Ni₄ScTi in No. 216 / DFT-r2SCAN / formation energy -0.40 eV per atom
Hf₂N₂Zr in No. 166 / DFT-HSE06 / formation energy -1.54 eV per atom
Al3P2As in Imm2 / DFT (LDA) / formation energy -0.56 eV per atom
BaBiO₆V in No. 149 / AM05 / formation energy -1.90 eV per atom
InSbTeO6 in P312 / DFT-PBEsol / formation energy -1.18 eV per atom
Rb2SnZn2Te4 in C2/m / DFT (LDA) / formation energy -0.61 eV per atom
InP₃S₃Tl₄ in No. 25 / DFT-PBEsol / formation energy 0.01 eV per atom
BrClH₄O₂Sr in No. 8 / MACE-MPA-0 (machine-learned potential) (remark: doubtful: it relaxed to a cell whose proportions differ from the given one's by over 8%) / formation energy -1.63 eV per atom
Al₃Cu₂Sc₂ZnZr in No. 38 / DFT-HSE06 / formation energy -0.43 eV per atom
N₂Ta₃V in No. 156 / DFT-r2SCAN / formation energy -0.91 eV per atom
BaSr2CaSe4 in Cmmm / PET-OMat-S+D3(BJ) (machine-learned potential) / formation energy -2.08 eV per atom
BaPdSbO6 in P312 / DFT-r2SCAN / formation energy -1.47 eV per atom